| crystal | symmetry | functional | result |
|---|---|---|---|
| ordered Zr0.5Ti0.5Au2 | P4/mmm, #123 | r²SCAN | magnetic moment on the zirconium atom -0.23 μ_B; magnetic moment on the titanium atom 0.64 μ_B |
| ordered MnCoNiIn0.5Ga0.5 | P-4m2, #115 | r²SCAN | magnetic moment on the cobalt atom 1.36 μ_B; magnetic moment on the nickel atom 0.52 μ_B; magnetic moment on the indium atom -0.06 μ_B; magnetic moment on the gallium atom -0.07 μ_B |